diamond cubic Si, sulfur substitutional next to a gallium substitutional, charge 0, spin 1/2, about C3v symmetry, nucleus: S with 3 Si at 2.39 to 2.40 Å and 1 Ga at 2.59 Å, part of the defect, 2.39 Å from the atom with the most spin
functional: r2SCAN on HSE06 geometries
remark: probably depends on the cell's size
³³S nuclear quadrupole coupling constant: 13.2 MHz
Voronoi atomic spin population ρ: 0.041 electrons

wurtzite GaN (P63mc, No. 186), gallium monovacancy next to sulfur substituting for nitrogen, charge +1, spin 3/2, about C3v symmetry, nucleus: S with 3 Ga at 2.29 Å, part of the defect, 3.04 Å from the atom with the most spin
functional: HSE06 hybrid DFT
remark: the ground state is unsure
³³S nuclear quadrupole coupling constant: -0.10 MHz
Voronoi atomic spin population ρ: 0.102 electrons
PAW-sphere s spin population of the atom: 0.016 electrons
net p-electron spin within the atom's projector augmented-wave sphere: 0.064 electrons
d-orbital spin population in the atom's PAW sphere: 0.002 electrons